monoclinic BaAg2SiSeS3 [Cm, No. 8]
functional: DFT (PBEsol)
me*: 0.20 m_0

orthorhombic LiMgTlO3 [Imm2, No. 44]
functional: DFT-LDA
me*: 0.24 m_0

rhombohedral Cd4HgS4Se [R3m, No. 160]
functional: SG4
me*: 0.06 m_0

monoclinic CsTlIn2Cl4 [P2/m, No. 10]
functional: LMBJ
remark: doubtful
me*: 0.54 m_0